Calculated properties

monoclinic HfO2 (P21/c), F on O's site next to Lu on Hf's site, on the O site with 3 Hf neighbours at a mean 2.08 Å, net spin 0 μB at charge 0 and 1 μB at charge -1 / DFT (r2SCAN) (remark: depends on the cell's size; one charge would lose its carrier to a band; the host also self-traps holes; such values missed their lab check) / 0 K emission peak width (FWHM) for capture of a VBM hole by the -1 charge state 0.53 eV
bixbyite In$_{2}$O$_{3}$, mercury atom occupying an indium lattice site (Hg$_\text{In}$), In sublattice position coordinated by 6 O atoms, mean separation 2.19 Å, total spin magnetization 1 μB (charge state 0), 0 μB (charge state -1) / HISS (remark: the host also self-traps holes; such values missed their lab check) / 0 K emission peak width (FWHM) for capture of a VBM hole by the -1 charge state 0.44 eV